{"compound": "non-crystalline SiO2 bearing 4.1 surface OH groups per nm²", "system": "reaction O-H* + SiH3Cl → O-SiH3* + HCl (first ligand exchange), 1.45 nm² supercell", "method": "transition-state theory on r²SCAN+rVV10", "remark": "this method missed its lab check on barriers; one patch of a glass that a learned potential made", "log10 surface reaction rate constant (s⁻¹, from the adsorbed state, 300 °C)": 2.6, "log10 surface reaction rate constant (s⁻¹, from the adsorbed state, 400 °C)": 3.8}